Task: estimate the harmonic transition-state theory on RPBE//rev-vdW-DF2 result for the reaction CoCp(CO)2* → Co(cyclo[CCHCHCHCH])(CO)2* + H* on Co/Si-terminated CoSi(100) precovered with 20.5 Co per nm² (1.56 nm² cell) (remark: may include the slab's own magnetism; may be too fast, as any rise to the separated fragments isn't counted).
Answer: common logarithm of the reaction probability per molecule striking the surface from the gas at 300 °C -6.1

Task: estimate the harmonic transition-state theory on RPBE//rev-vdW-DF2 result for CHCNH* dissociating to CHCN* + H* on Al/Cu-terminated η2-CuAl(001) (b < c < a).
Answer: log10 of the rate constant of the forward reaction in s⁻¹ at 200 °C 5.4, log10 of the rate constant of the forward reaction in s⁻¹ at 300 °C 6.8, log10 of the rate constant of the forward reaction in s⁻¹ at 400 °C 7.7 and log₁₀(k_−1/s⁻¹), reverse step, per site with θ = 1 for each reacting adsorbate, T = 300 °C 3.0

Task: estimate the transition-state theory on RPBE with PBEsol's prefactor result for a single Au atom adsorbed on Ir(110) (remark: the same calculation in r2SCAN+rVV10 missed its lab check on barriers; the prefactor is assumed, and may be tenfold off).
Answer: adatom-surface atom exchange rate per path at 25 °C 3.9e-09 s⁻¹, adatom-surface atom exchange rate per path at 100 °C 5.5e-05 s⁻¹, adatom-surface atom exchange rate per path at 250 °C 3.0 s⁻¹ and adatom-surface atom exchange rate per path at 400 °C 1200 s⁻¹

Task: estimate the r²SCAN ΔSCF on r²SCAN+rVV10 geometries result for a C atom (in C6H16NSi; bonded to H, N and 2 C; one of 2 alike) of reacted SiH3(NiPr2) (split into C6H16NSi (on O) and H (on Zn)) on hydroxyl-terminated wurtzite ZnO(0001) with bridging OH at a surface density of 5.6 nm⁻² (coverage 0.92 per nm²) (remark: its lab check passed, but had no case like this; the slab has an unscreened polarization field; the slab's own field lowers the top's lines by roughly 0.2 eV against the substrate's; other products may be lower).
Answer: C 1s binding energy (referenced to the vacuum level of the adsorbate-free surface, calibrated to one measured line) 289.43 eV

Q: What does HSE06 ΔSCF on r²SCAN+rVV10 geometries give for a Hf atom (in C11H24HfN3; bonded to 3 N and 5 C, and to O of the surface) of reacted HfCp(NMe2)3 (turned into C11H24HfN3 (with H from the slab, on O)) on OH/NH-terminated β-Si3N4(0001) with 6.0 OH nm⁻² and 6.0 NH nm⁻² (coverage 0.67 per nm²) (remark: not checked against measurements; the surface is metastable, as it has a lower form; other products may be lower; less sure for a transition metal in a compound)?
A: The ΔBE(Hf 4f7/2) relative to Hf bonded to 3 N and 5 C in HfCp(NMe2)3(g) is 0.70 eV.

Q: What does PBEsol (partly with r²SCAN force constants) + T-matrix and Boltzmann transport give for V_O in ZnInGaO4 (indium gallium zinc oxide) (R3m) (ordered model, (1 Ga + 3 Zn)-coordinated O site, charge +2, no free-carrier scattering, averaged over directions) (remark: the same calculation in r2SCAN missed its lab check on dopants that give free carriers; the defect's scattering is probably a little low; the real, disordered material conducts heat much less well; a lower structure may have been missed; this charge state may not be the stable one)?
A: The concentration of defects at which the phonon thermal conductivity at 300 K falls by 10% is 2.6e+19 cm^-3 and the concentration of defects at which the phonon thermal conductivity at 300 K falls by 50% is 6.2e+20 cm^-3.

Task: estimate the r²SCAN+rVV10 result for the band of the Si-O stretch of OH bonded to Ru and Si (one mode per cell) at the reacting site after the step O-Ru(C5H5)* + HCOOH → O-Ru(O2CH)* + CpH (earlier: RuCp2 binds at O-H and loses Cp as CpH) on α-cristobalite SiO2(101) with 4.9 single silanols per nm² (1.6 nm² cell) (remark: the product may have lower forms).
Answer: mean length of the bonds involved in the stretch 1.681 Å and longitudinal Cartesian force constant between the bonded atoms 18.4 eV/Å²

Task: estimate the r²SCAN+rVV10 result for the reaction Zn-O + HF → Zn-F + H-O of one molecule with one Zn-O bond in Zn2SiO4 glass (at one 2.01 Å bond picked for a low transition state, with the attacked Zn bonded to 4 O, and the leaving O to 1 Si and 3 Zn at angles of 106°, 112° and 113° to the bond) (remark: this method missed its lab check on reaction energies; a learned potential made the glass; other bonds change too; the search is unsure in glasses with a metal; the molecule falls apart with no barrier; includes a lasting rearrangement of the glass).
Answer: ΔG_r (T = 25 °C, p_i = 1 bar for every gas) -0.61 eV, ΔG_r (T = 400 °C, p_i = 1 bar for every gas) -0.01 eV and ΔG_r (T = 900 °C, p_i = 1 bar for every gas) 0.78 eV

Q: What does r²SCAN+rVV10 on rev-vdW-DF2 geometries give for an ordered monolayer of the amine C10H6F17N (R-NH2 → RNH2*, R = 1H,1H,2H,2H-perfluorodecyl) on bare Ni(111) (2.75 molecules per nm², 1 per cell) (remark: this kind of calculation missed its lab check; such changes were mostly too negative)?
A: The ΔWF upon coating is -1.10 eV.

Task: estimate the HSE06 ΔSCF on r²SCAN+rVV10 geometries result for a surface Hf atom (bonded to 6 O, and to O of the adsorbate; 1.6 Å below the adsorbate-free surface's top heavy atom) beside reacted W(CO)6 (turned into C6H2NO6W (with NH2 from the slab, on Hf)) on aminated m-HfO2(001) with 3.8 bridging NH2/nm² and 3.8 bridging OH/nm² (coverage 0.95 per nm²) (remark: its lab check passed, but had no case like this; the surface is metastable, as it has a lower form; its calibration, in a metal, may not carry over; other products may be lower; less sure for a transition metal in a compound).
Answer: Hf 4f7/2 binding energy (referenced to the vacuum level of the adsorbate-free surface, calibrated to one measured line) 20.81 eV

Q: What does r²SCAN on HSE06 geometries give for the aluminum-titanium pair (Al_Si–Ti_Hf) in zircon-type hafnium silicate (charge +1, spin 1, about C1 symmetry, nucleus: O with 1 Si at 1.65 Å, 1 Hf at 2.18 Å and 1 Ti at 2.29 Å, 4.03 Å from the atom with the most spin)?
A: The ∫(ρ↑ − ρ↓) dV over the atom's Voronoi cell is 0.328 electrons.

Q: What does r²SCAN on HSE06 geometries give for a chromium-on-silicon substitution in Si2N2O (disilicon dinitride oxide) (Cmc21) (charge -1, spin 3/2, about C1 symmetry, nucleus: Cr with 1 O at 1.84 Å and 3 N at 1.91 to 1.92 Å, part of the defect and with the most spin)?
A: The ∫(ρ↑ − ρ↓) dV over the atom's Voronoi cell is 2.707 electrons.

Q: What does PBEsol ΔSCF on r²SCAN+rVV10 geometries give for an O atom (bonded to H and C, and to In of the surface) of intact adsorbed iPrOH on bare InP(110) surface (coverage 0.68 per nm²) (remark: not checked against measurements)?
A: The core-level O 1s binding-energy shift relative to O bonded to H and C in gaseous iPrOH is -0.76 eV.

Q: What does rev-vdW-DF2 give for the reaction MoBr4* + SiH3* → MoBr3* + SiH3Br* on Si-terminated Mo5Si3(110) (remark: close to its periodic image, so may depend on the cell's size)?
A: The Mo-Br bond length in the transition state (breaking bond) is 2.66 Å, the length of the forming Br-Si bond in the transition state is 2.83 Å, the imaginary frequency of the transition state (magnitude, rigid slab) is 34 1/cm, the transition-state net Bader charge of the adsorbate is -0.97 e and the E_ZPE(TS) − E_ZPE(IS) is -0.06 eV.

Task: estimate the RPBE on r²SCAN geometries result for interstitial Al in Ni2Si (Pnma) (remark: not checked against measurements; it pushes an atom of Si off its site).
Answer: E_sol(Al) vs. bulk Al 2.72 eV

Task: estimate the r²SCAN+rVV10//rev-vdW-DF2 result for the dissociation of adsorbed HCOOH into adsorbed HCOO and H on Ru(10-15) at an EtCp precoverage of 1.8 nm⁻² (1.69 nm² cell) (remark: not checked against measurements; an adsorbed state may be short-lived).
Answer: reaction energy with each species adsorbed separately -1.53 eV

Q: What does RPBE on r²SCAN geometries give for osmium diffusing by the vacancy mechanism in HfB2 (hafnium diboride) (P6/mmm) (on Hf's site, paired with a vacancy of Hf) (remark: not checked against measurements; may not be converged with the cell's size)?
A: The solute–vacancy binding energy (positive = attractive) is 0.82 eV.

Task: estimate the DFT-r2SCAN result for an O atom (bonded to 2 In, 1 Ga and 1 Zn; 3.38 Å from the defect) at an O vacancy with one H 2.6 Å away (charge -1; as H on metal; the missing O was bonded to 1 In, 1 Ga and 2 Zn; the metals nearest to the vacant site are Ga at 1.6 Å, In at 1.7 Å, Zn at 2.2 Å, Zn at 2.3 Å and Zn at 3.6 Å) in non-crystalline In–Ga–Zn oxide with [In]:[Ga]:[Zn] = 2:1:1 (remark: such values missed their lab check; a learned potential made the glass; metals trap two of the electrons, and in HSE06 such forms are almost never as stable as charge +1).
Answer: ¹⁷O quadrupolar coupling constant C_Q -1.55 MHz and quadrupolar asymmetry parameter η_Q 0.62

Task: estimate the rev-vdW-DF2 on r²SCAN+rVV10 geometries result for the reaction Si-N + HBr → Si-Br + H-N of one molecule with one Si-N bond in Si4O5N2 glass (lowest found in a search over such bonds) (remark: the same calculation in r2SCAN+rVV10 missed its lab check on reaction energies; a learned potential made the glass).
Answer: reaction energy ΔE referenced to the isolated molecule and the bare glass, negative if favorable -1.46 eV

Q: What does RPBE//rev-vdW-DF2 give for TaI5(ads) → TaI4(ads) + I(ads) on TaSi2(10-12) (Si termination, H precoverage 13.8 nm⁻²) (1.53 nm² cell) (remark: the surface itself rearranges; the layer rearranges into a higher form than its reference, and a lower one may exist; the reactant is unbound in this method, so this means little)?
A: The reaction barrier measured from the adsorbed reactant is 1.30 eV.

Q: What does DFT-r2SCAN give for the silver interstitial in HfZrO4 (HZO) (P21) (an ordered alloy) (remark: the guest may have taken a host atom's site)?
A: The Q_Bader(Ag), q = -1 is -0.23 e.

Q: What does r²SCAN ΔSCF on HSE06 geometries give for an O atom (bonded to 2 Si at 1.62 to 1.64 Å with an angle of 140°; 2.6 Å from the defect's centre; 5.1 Å into the amorphous SiO2 from the other interface) at an O vacancy (charge 0; 5.6 Å into the amorphous SiO2 from the interface) in a stack of SiO2-covered Si(111) (remark: atoms' shifts narrowly missed their lab check; one small model of the interface)?
A: The ΔE_B(O 1s) referenced to the average line position inside the a-SiO2 layer without the defect is -0.56 eV.

Q: What does r²SCAN-D4/SMD//B3LYP-D4 with no outer waters give for the aqueous conversion of [Ce(C10H12N2O8)(H2O)2] (distorted dodecahedral, singlet, ligand bound by 2 amine N and 4 carboxyl O) to [Ce(C10H12N2O8)(H2O)] (pentagonal bipyramidal, singlet, ligand bound by 2 amine N and 4 carboxyl O) (balanced by liquid water; ligand, in any protonation state: ethylenediaminetetraacetate) (remark: not checked against measurements)?
A: The change in standard Gibbs free energy at 25 °C is 14.4 kJ mol⁻¹.

Task: estimate the DFT-r2SCAN result for the recoil ejection of Ge from the surface of bare Ge(111), with adatoms and rest atoms (2×2) (kick along the outward normal to the Ge atom, which has 4 Ge-Ge bonds to the surface and is outermost, 1.66 nm² cell at 0 K).
Answer: mean length of its Ge-Ge bonds to the surface before the kick 2.63 Å